DFT results

formula  functional  remark  nearest-neighbour distance to Si at the saddle point for the most facile hop [Å]  adatom height at the transition state of the easiest hop, relative to the clean surface's outermost atom [Å]  Bader charge at the saddle point of the lowest-barrier hop [e]  absolute Hirshfeld spin moment of the adatom at the saddle point of the easiest hop [μ_B]
a single Zn adatom on bare NiSi(010), in the setting Pnma, whose b is the shortest axis  r²SCAN+rVV10  probably depends on the cell's size; the thin slab distorts; the surface is metastable, as it has a lower form  2.32  1.39  0.17  0.00